| Compound | Symmetry | Theory | Remark | Top optical phonon [cm-1] |
|---|---|---|---|---|
| MoRuAl4 | Cmmm | GGA-PBE | without LO-TO splitting | 356 |
| LiFeF4 | Cmmm | PET-OMat-S (machine-learned potential) | not the ground state; without LO-TO splitting | 516 |
| rhombohedral MgPbSeTe | R3m, rhombohedral | GGA-PBE | without LO-TO splitting | 193 |
| cubic MoCoSi | F4̄3m, cubic | GGA-PBE | without LO-TO splitting | 318 |
| NbW2MoSi8 | Cmmm | PET-OMat-S (machine-learned potential) | without LO-TO splitting | 419 |
| rhombohedral GaAlNP | R3m, rhombohedral | LDA | without LO-TO splitting | 675 |
| rhombohedral ScTaC₂ | R3̄m, rhombohedral | PET-MAD-S 1.6 (machine-learned potential) | without LO-TO splitting | 696 |
| orthorhombic Ta₂AsP | Imm2, orthorhombic | GGA-PBE | without LO-TO splitting | 377 |
| rhombohedral InGaNAs | R3m, rhombohedral | GGA-PBE | without LO-TO splitting | 466 |
| rhombohedral BeSnAs₂ | R3m, rhombohedral | LDA | without LO-TO splitting | 485 |
| orthorhombic IrSbS | Pmn2₁, orthorhombic | PET-OMAD-S (machine-learned potential) | without LO-TO splitting | 355 |
| tetragonal Ti₄NbRu₅ | P4/m, tetragonal | GGA-PBEsol | without LO-TO splitting | 317 |